Calculated properties

According to PBEsol ΔSCF on r²SCAN+rVV10 geometries, a surface N atom (bonded to 2 H and Si, and to Hf of the adsorbate; donating an H bond to N; 0.1 Å above the adsorbate-free surface's top heavy atom) beside intact adsorbed Hf(OiPr)4 on β-Si3N4(0001) with 6.0 NH2 and 6.0 NH per nm² (coverage 0.67 per nm²) (remark: its lab check passed, but had no case like this) has a N 1s binding energy (referenced to the vacuum level of the adsorbate-free surface, calibrated to one measured line) of 402.43 eV and a ΔBE(N 1s) vs. the substrate peak of 1.88 eV.
At the r²SCAN ΔSCF on r²SCAN+rVV10 geometries level, an N atom (in C4H15HfN2O3Si; bonded to 2 C, Si and Hf) of the adsorbed product of the step Hf-O-H* + SiH(NMe2)3 → Hf-O-SiH(NMe2)2* + HNMe2 (earlier: HfCl4 binds at O-H and loses Cl as HCl, then H2O replaces the grafted group's Cl with OH, releasing HCl (three times)) on α-cristobalite SiO2(101) with 4.9 single silanols per nm² (coverage 0.61 per nm²) (remark: its lab check passed, but had no case like this; the product may have lower forms) shows a N 1s binding energy (referenced to the vacuum level of the adsorbate-free surface, calibrated to one measured line) of 404.84 eV.